Calculated properties

When one impact of a neutral 50 eV Ar atom on reconstructed a-Al<sub>2</sub>O<sub>3</sub> surface with F (incident along the normal, aimed at a point 0.1 Å from the highest atom, which is F, on a line that passes 0.07 Å from F 1.3 Å above the top and 0.98 Å from Al at the top, slab at 0 K, depths below the host's highest atom, negative above it) is calculated with r2SCAN molecular dynamics (remark: one trajectory, not a mean; a learned potential made the glass), the potential energy gained by the system at time 0.8 fs is -0.01 eV, the potential energy gained by the system at time 5 fs is 0.14 eV, the potential energy gained by the system at time 9.2 fs is 2.15 eV, the potential energy gained by the system at time 14.3 fs is 15.74 eV, the potential energy gained by the system at time 16.2 fs is 19.44 eV and the potential energy gained by the system at time 22.5 fs is 8.51 eV. When the recoil ejection of HfBr from the surface of initially bare amorphous HfO2, then modified (O replaced by 2 Br: 0.8 per nm²) (kick along the outward normal to the group HfBr as a whole with ligands that it shared with its neighbours, which has 5 Hf-O and 1 Br-Hf bonds to the surface and whose Hf lies 1.65 Å below the highest atom, 1.19 nm² cell at 0 K, one trajectory after a recoil of 20.77 eV) is calculated with r2SCAN molecular dynamics (remark: a learned potential made the glass), the potential energy gained by the system at time 14.45 fs is 1.74 eV, the potential energy gained by the system at time 28.78 fs is 3.79 eV, the potential energy gained by the system at time 43.64 fs is 5.65 eV, the potential energy gained by the system at time 58.91 fs is 6.74 eV, the potential energy gained by the system at time 76.95 fs is 8.66 eV and the potential energy gained by the system at time 95.16 fs is 9.43 eV. We ran r2SCAN molecular dynamics on one impact of a neutral 25 eV Ar atom on F/SiO<sub>2</sub>(101) (α-cristobalite, F coverage 4.9 nm⁻²) (incident along the normal, aimed at a point 0.1 Å from the highest Si atom, on a line that passes 0.72 Å from F 1.3 Å above the top and 0.10 Å from Si 0.1 Å below the top, slab at 0 K, depths below the host's highest atom, negative above it) (remark: one trajectory, not a mean) and found that its potential energy gained by the system at time 1.2 fs is -0.01 eV, its potential energy gained by the system at time 7.1 fs is 0.13 eV, its potential energy gained by the system at time 13 fs is 1.72 eV, its potential energy gained by the system at time 20.4 fs is 7.91 eV, its potential energy gained by the system at time 30.8 fs is 4.69 eV and its potential energy gained by the system at time 44.4 fs is 10.48 eV. We ran r2SCAN molecular dynamics on the recoil ejection of GeH2SiF3 from the surface of Si0.5Ge0.5(100)-(2×1), with one H on each dimer atom, then modified (added HF: 4.9 per nm²) (kick along the outward normal to the group GeH2SiF3 as a whole, which has 1 Ge-Si bond to the surface and whose Ge lies 1.66 Å below the highest atom, 1.22 nm² cell at 0 K, one trajectory after a recoil of 4.507 eV) (remark: may be off, as the trajectory didn't conserve energy well) and found that its potential energy gained by the system at time 22.3 fs is 0.49 eV, its potential energy gained by the system at time 47.8 fs is 1.17 eV, its potential energy gained by the system at time 76.3 fs is 1.89 eV, its potential energy gained by the system at time 110.8 fs is 2.44 eV, its potential energy gained by the system at time 161.8 fs is 2.78 eV and its potential energy gained by the system at time 404.8 fs is 3.06 eV. We ran r2SCAN molecular dynamics on the recoil ejection of H from the surface of AlN(10-10) slab whose top Al atoms each carry one F and whose top N atoms each carry one H (kick along the outward normal to the H atom, which has 1 H-N bond to the surface and lies 0.64 Å below the highest atom, 0.93 nm² cell at 0 K, one trajectory after a recoil of 5.507 eV) and found that its potential energy gained by the system at time 1.79 fs is 2.07 eV, its potential energy gained by the system at time 4.32 fs is 4.09 eV, its potential energy gained by the system at time 8.34 fs is 4.88 eV, its potential energy gained by the system at time 14.13 fs is 5.16 eV and its potential energy gained by the system at time 21.44 fs is 5.19 eV. When one impact of a neutral 50 eV Ar atom on structurally reorganized variant of NH<sub>2</sub>- and NH-bearing amorphous Si<sub>3</sub>N<sub>4</sub> (incident at 75° from the normal, on a line that passes 0.93 Å from H 0.8 Å below the top and 1.55 Å from N 1.4 Å below the top, slab at 0 K, depths below the host's highest atom, negative above it) is calculated with r2SCAN molecular dynamics (remark: one trajectory, not a mean; a learned potential made the glass), the potential energy gained by the system at time 0.8 fs is -0.05 eV, the potential energy gained by the system at time 5 fs is -0.01 eV, the potential energy gained by the system at time 9.2 fs is 0.38 eV, the potential energy gained by the system at time 13.4 fs is 2.22 eV, the potential energy gained by the system at time 17.8 fs is 5.06 eV and the potential energy gained by the system at time 18.6 fs is 5.48 eV. When the recoil ejection of Zn from the surface of bare wurtzite ZnO(10-10) (kick 25° from the outward normal at a random open azimuth to the Zn atom, which has 3 Zn-O bonds to the surface and lies 0.34 Å below the highest atom, 1.34 nm² cell at 0 K, one trajectory after a recoil of 9.671 eV) is calculated with r2SCAN molecular dynamics, the potential energy gained by the system at time 11.55 fs is 0.86 eV, the potential energy gained by the system at time 22.68 fs is 2.55 eV, the potential energy gained by the system at time 35.76 fs is 4.50 eV, the potential energy gained by the system at time 51.78 fs is 5.83 eV, the potential energy gained by the system at time 72.76 fs is 7.16 eV and the potential energy gained by the system at time 102.76 fs is 7.52 eV. We ran r2SCAN molecular dynamics on one impact of a neutral 35 eV Ar atom on (2×1)-O phase on Mo(110), with half a monolayer of O in threefold hollow sites (incident along the normal, aimed at a point 0.1 Å from the highest Mo atom, on a line that passes 1.77 Å from O 1.1 Å above the top and 1.78 Å from O 1.1 Å above the top, slab at 0 K, depths below the host's highest atom, negative above it) (remark: one trajectory, not a mean) and found that its potential energy gained by the system at time 128.8 fs is 18.42 eV and its potential energy gained by the system at time 380.8 fs is 10.52 eV.